Computed values

PBEsol run on Al4Mo2Sc (I4/mmm, #139), (101)-oriented surface, 4.1 Å thick film finished: work function Φ = 4.54 eV
PBEsol run on Pd3Ta (Pmmn, #59), (100)-oriented surface, 9.1 Å thick film finished: work function Φ = 4.91 eV
LDA run on InSrP (Pnma, #62), (100)-oriented surface, 7.4 Å thick film (remark: doubtful) finished: work function Φ = 3.67 eV
PBEsol run on NbZr3N4 (R-3m, #166), (11-20)-oriented surface, 8.0 Å thick film finished: work function Φ = 3.12 eV
r2SCAN run on Ti4HfC2N3 (C2/m, #12), (001)-oriented surface, 19.3 Å thick film finished: work function Φ = 3.72 eV
r2SCAN run on ordered Hf0.4Zr0.6C (C2/m, #12), (100)-oriented surface, 9.5 Å thick film finished: work function Φ = 3.51 eV
r2SCAN run on Ni3Fe2Mn (P4/nmm, #129), (101)-oriented surface, 9.9 Å thick film finished: work function Φ = 4.28 eV
r2SCAN run on GaIrZr4 (I422, #97), (100)-oriented surface, 16.5 Å thick film finished: work function Φ = 3.26 eV
mBEEF run on LiUN2 (I41/amd), (001) surface, 13.8 Å film finished: work function Φ = 1.92 eV
PBEsol run on MoTi4C4 (I4/m, #87), (100)-oriented surface, 6.8 Å thick film finished: work function Φ = 3.88 eV
GAM run on RuCaAsF (P4/nmm, #129), (100)-oriented surface, 12.1 Å thick film finished: work function Φ = 3.65 eV
r2SCAN run on ordered W0.75Mo0.25 (I4/mmm, #139), (100)-oriented surface, 11.1 Å thick film finished: work function Φ = 4.72 eV
LDA run on Cu2Ge (P4/nmm, #129), (100)-oriented surface, 9.2 Å thick film finished: work function Φ = 4.93 eV
HSE06 run on AlIn2NiIr2Ti3 (Amm2, #38), (010)-oriented surface, 19.0 Å thick film finished: work function Φ = 4.30 eV
r2SCAN run on WIr2Ga, (110) film, about 10 Å thick, with In for the outermost Ga finished: work function Φ = 4.58 eV
r2SCAN run on In2Ca4O (I4_1/amd, #141), (001)-oriented surface, 6.8 Å thick film finished: work function Φ = 3.11 eV